DFT results

r²SCAN run on Ni-containing symmetric tilt CSL boundary Σ13 (431)[-111] in fcc-Cu, solute in place of Cu, solute density per area 3.07 nm⁻² (remark: the solute's site lies off the boundary plane) finished: smallest distance between an nickel atom and any copper atom = 2.41 angstrom, nickel solute charge by Bader partitioning = -0.09 e, segregation-induced normal expansion of the grain boundary, relative to the undecorated boundary = -0.03 angstrom